Calculated properties

Cr3C(011) on top of rhombohedral LaAlO3(11-20) / r2SCAN+rVV10 / shortest nearest-neighbor distance across the interface 2.02 Å / interfacial dipole shift 1.10 eV
ZrC(100) on top of rhombohedral GeTe(11-20) / r2SCAN+rVV10 / shortest nearest-neighbor distance across the interface 1.97 Å / interfacial dipole shift -0.713 eV
P42/mnm RuO2(100) on C2/m Ga2O3(100) / r2SCAN+rVV10 / shortest nearest-neighbor distance across the interface 1.89 Å / interfacial dipole shift 0.283 eV
Pnma SnS(100) on Fd-3m Si(111) / r2SCAN+rVV10 / shortest nearest-neighbor distance across the interface 2.21 Å
R-3m Sb(0001) on Fm-3m PbS(111) / r2SCAN+rVV10 / shortest nearest-neighbor distance across the interface 3.44 Å / interfacial dipole shift 0.338 eV
In(101) on top of ZnAl2O4(100), lattice match 4 / r2SCAN+rVV10 / shortest nearest-neighbor distance across the interface 2.14 Å / interfacial dipole shift -1.60 eV
Ag3Sn(001) on top of ZnSb2O6(100) / r2SCAN+rVV10 / shortest nearest-neighbor distance across the interface 2.09 Å / interfacial dipole shift -1.95 eV
Er(0001) on top of Cs2SnCl6(111) / r2SCAN+rVV10 / shortest nearest-neighbor distance across the interface 2.82 Å / interfacial dipole shift -0.00389 eV
Fm-3m TiN(100) on Fm-3m SrS(100), fit 2 / r2SCAN+rVV10 / shortest nearest-neighbor distance across the interface 2.74 Å / interfacial dipole shift 0.318 eV
NiSb(10-10) on top of Ta3N5(001) / r2SCAN+rVV10 / shortest nearest-neighbor distance across the interface 1.92 Å / interfacial dipole shift 1.21 eV
Ru(10-10) on top of Ba2PbO4(001) / r2SCAN+rVV10 / shortest nearest-neighbor distance across the interface 1.92 Å / interfacial dipole shift 2.63 eV
VN(100) on top of Li2PdO2(011) / r2SCAN+rVV10 / shortest nearest-neighbor distance across the interface 1.93 Å / interfacial dipole shift 1.35 eV
NdMg2(110) on top of AlSb(110) / r2SCAN+rVV10 / shortest nearest-neighbor distance across the interface 2.71 Å / interfacial dipole shift -1.20 eV
Im-3m Mo(110) on I41/amd HfSiO4(101), fit 2 / r2SCAN+rVV10 / shortest nearest-neighbor distance across the interface 2.22 Å / interfacial dipole shift 1.55 eV
ZrTe2(0001) on top of SnO2(100), lattice match 2 / r2SCAN+rVV10 / shortest nearest-neighbor distance across the interface 3.06 Å / interfacial dipole shift -1.20 eV
Pm-3n W(100) on P-31m CaSb2O6(10-12) / r2SCAN+rVV10 / shortest nearest-neighbor distance across the interface 1.93 Å / interfacial dipole shift 0.622 eV
LuPd(100) on top of NaCl(100), lattice match 2 / r2SCAN+rVV10 / shortest nearest-neighbor distance across the interface 2.81 Å / interfacial dipole shift 1.61 eV
P63/mmc Ti3Al(0001) on P-3m1 CaO2H2(0001) / r2SCAN+rVV10 / shortest nearest-neighbor distance across the interface 2.06 Å / interfacial dipole shift 3.20 eV
CaCl2(010) on top of Zn2SnO4(001) [spinel (100)], lattice match 3 / r2SCAN+rVV10 / shortest nearest-neighbor distance across the interface 2.43 Å
YPt2(111) on top of Li3Sb(111) / r2SCAN+rVV10 / shortest nearest-neighbor distance across the interface 2.57 Å / interfacial dipole shift -0.140 eV
BiOF(001) on top of Bi2SiO5(100) / r2SCAN+rVV10 / shortest nearest-neighbor distance across the interface 2.28 Å / interfacial dipole shift -0.734 eV
NbC(100) on top of BaSnF6(10-10) / r2SCAN+rVV10 / shortest nearest-neighbor distance across the interface 2.13 Å / interfacial dipole shift -0.550 eV
Co2FeAl(100) on top of AlSb(100) / r2SCAN+rVV10 / shortest nearest-neighbor distance across the interface 2.27 Å / interfacial dipole shift -0.984 eV
tetragonal MoO2(001) on top of MgO(100) / r2SCAN+rVV10 / shortest nearest-neighbor distance across the interface 2.05 Å / interfacial dipole shift 0.934 eV